| formula | space group | case | method | remark | minimum optical phonon frequency ω_min at the Γ point (imaginary modes negative) [cm-1] |
|---|---|---|---|---|---|
| BiInO₂Sc | No. 107 | (001) biaxial strain, ε = +2.4% | DFT (r2SCAN) | - | -38.98 |
| Cu₂ZnZr | No. 225 | - | DFT (PBEsol) | - | 136.9 |
| Ir3In2Al | P4/mmm | - | hybrid DFT (HSE06) | - | 64.05 |
| Co₄RhTa | No. 216 | - | hybrid DFT (HSE06) | doubtful: the run may have ended in a false, metastable or unconverged electronic or spin state | -276.4 |